Zr3PdAu2Zn3 (P-62m) / MACE-MPA-0 (machine-learned potential) / C44: 51.07 GPa / Poisson's ratio (Hill): 0.365 / isotropic aggregate VP: 4.073 km s⁻¹ / polycrystalline transverse sound velocity: 1.879 km s⁻¹ / ΘD (elastic): 239.8 K
BaPt2GeBi (P21/m), (010) surface, 4.7 Å film / PBEsol / work function: 2.83 eV
Sr2CuAgZn (Cm) / MACE-MPA-0 (machine-learned potential) / ΘD (elastic): 185.1 K
SnNb2MoS8 (P3m1), neutral vacant S site (VS) (site 1 of 8), 36 atoms per supercell / r²SCAN / electronic density of states near the Fermi level (within about 0.4 eV): 0.231 states/eV per atom / degree of spin polarisation around EF: -23.63 % / total magnetization of the cell: 2.332 μ_B / largest atomic spin magnetic moment: 0.481 μ_B
Ta8Pd (I4/mmm) / PBEsol / lowest zone-center optical phonon frequency (negative if imaginary): 90.85 cm^-1
stannite Cu2CdGeTe4, Mo replacing Cd (MoCd), on 1 of 5 sublattice sites / r²SCAN / a-axis lattice constant: 6.148 angstrom / lattice parameter c: 12.08 angstrom / average of the 4 shortest interatomic distances from the doping site: 2.629 angstrom / per-atom volume change ΔV/V0: -0.336 %
Sr2PtZn (P2_1/m) / r2SCAN+SOC / electronic density of states near the Fermi level (within about 0.2 eV): 0.518 states/eV per atom
MgScZn3 (P2_1/m) / HSE06 / electronic density of states near the Fermi level (within about 0.4 eV): 0.379 states/eV per atom
Fe5Co3 (P4/mmm), Ru replacing Co (RuCo) (site 1 of 2), on 1 of 12 sublattice sites / PBEsol / a-axis lattice constant: 5.634 angstrom / lattice parameter c: 2.810 angstrom / average of the 8 shortest interatomic distances from the doping site: 2.475 angstrom / per-atom volume change ΔV/V0: 1.149 %
BiF3(100) surface (Pnma), film thickness 13.0 Å / HSE06 / surface energy σ: 0.43 J/m2
SrCaSCl2 (P2/m) / rVV10 / average volume per atom: 27.6 Å^3/atom
YPt3As (I4mm), Au replacing Pt (AuPt) (8-fold site), on 1 of 15 sublattice sites / PBEsol / energy of substitution: 0.89 eV